Computed values

[DFT-LDA] hexagonal Ge₃C (10-10) surface in No. 186, d_slab = 9.3 Å (remark: doubtful: it includes the strain energy of another functional's geometry): surface energy per unit area = 0.68 J m-2
[DFT (PBEsol)] orthorhombic TiIrSi₂ (110) surface in No. 26, d_slab = 8.9 Å: surface energy per unit area = 1.12 J m-2
[DFT-LDA] Ta2NbSi6 in C222, (001) surface, 19.7 Å film (remark: doubtful: it includes the strain energy of another functional's geometry): surface energy per unit area = 2.86 J m-2
[r2SCAN meta-GGA] monoclinic Ni₂Cu₃ (001) surface in No. 12, d_slab = 3.9 Å: surface energy per unit area = 2.58 J m-2
[DFT-LDA] tetragonal CuCoAl₂ (110) surface in No. 123, d_slab = 8.0 Å: surface energy per unit area = 1.87 J m-2
[PET-MAD-S 1.6 (machine-learned potential)] orthorhombic YSc₂In₂N₅ (010) surface in No. 44, d_slab = 4.6 Å: surface energy per unit area = 1.09 J m-2
[PET-MAD-S 1.6 (machine-learned potential)] orthorhombic zinc chloride (100) surface, d_slab = 6.4 Å: surface energy per unit area = 0.16 J m-2
[MACE-MPA-0 (machine-learned potential)] tetragonal LaZn₂InAs (100) surface in No. 129, d_slab = 4.7 Å: surface energy per unit area = 0.47 J m-2
[PET-OMAD-S (machine-learned potential)] HfGa2-type TiAl₂ (001) surface, d_slab = 18.2 Å: surface energy per unit area = 1.69 J m-2
[PBEsol+D3(BJ)] tetragonal SrCaPBr (110) surface in No. 123, d_slab = 6.1 Å (remark: doubtful: it includes the strain energy of another functional's geometry): surface energy per unit area = 0.57 J m-2
[Stillinger-Weber (force field)] monoclinic Cd₂ZnS₃ (100) surface in No. 5, d_slab = 6.0 Å: surface energy per unit area = 1.01 J m-2
[DFT (PBEsol)] rhombohedral ordered CdS₀.₅Te₀.₅ (11-20) surface in No. 160, d_slab = 6.7 Å (remark: doubtful: it includes the strain energy of another functional's geometry): surface energy per unit area = 0.30 J m-2
[DFT (PBEsol)] orthorhombic ordered Sn₀.₅Si₀.₅O₂ (110) surface in No. 20, d_slab = 5.1 Å: surface energy per unit area = 0.38 J m-2
[r2SCAN meta-GGA] orthorhombic W₂MoSi₆ (001) surface in No. 21, d_slab = 6.6 Å: surface energy per unit area = 2.16 J m-2
[SevenNet-l3i5 (machine-learned potential)] Pb2SnTiO6 in I4/m, (100) surface, 5.7 Å film: surface energy per unit area = 0.34 J m-2
[DFT (PBE)] HfTi2N3 in C2/c, (010) surface, 13.8 Å film (remark: doubtful: it includes the strain energy of another functional's geometry): surface energy per unit area = 2.74 J m-2
[PBEsol+D3] tetragonal lithium aluminum oxide (001) surface in No. 92, d_slab = 9.4 Å (remark: doubtful: it includes the strain energy of another functional's geometry): surface energy per unit area = 1.89 J m-2
[DFT (PBE)] MnP-type nickel monosilicide (100) surface in No. 62, d_slab = 10.2 Å (remark: doubtful: it includes the strain energy of another functional's geometry): surface energy per unit area = 2.20 J m-2
[r2SCAN meta-GGA] rhombohedral TiTaCN (11-20) surface in No. 160, d_slab = 9.2 Å (remark: doubtful: it includes the strain energy of another functional's geometry): surface energy per unit area = 3.12 J m-2
[DFT (PBEsol)] cubic TiMg (110) surface in No. 221, d_slab = 14.1 Å: surface energy per unit area = 1.17 J m-2
[CHGNet 0.3.0 (machine-learned potential)] orthorhombic HfWO₄ (100) surface in No. 65, d_slab = 10.1 Å: surface energy per unit area = 0.70 J m-2
[PET-OMat-S (machine-learned potential)] orthorhombic dicobalt silicide (100) surface, d_slab = 9.8 Å: surface energy per unit area = 2.34 J m-2
[LDA (VWN)] rhombohedral AgLiCl₂ (10-10) surface in No. 166, d_slab = 8.6 Å (remark: doubtful: it includes the strain energy of another functional's geometry): surface energy per unit area = 0.35 J m-2
[r2SCAN meta-GGA] L10 NiFe (101) surface in No. 123, d_slab = 16.5 Å (remark: doubtful: it includes the strain energy of another functional's geometry): surface energy per unit area = 2.32 J m-2